First-principles data

cubic magnesium plumbide in #225, on the lattice of Mg2Sn / PBEsol (remark: without LO-TO splitting) / highest phonon wavenumber at q = 0 (without LO–TO splitting) 218 cm^-1
CaMnAsBi in I4/mmm / PET-OMat-S (machine-learned potential) (remark: without LO-TO splitting) / highest phonon wavenumber at q = 0 (without LO–TO splitting) 210 cm^-1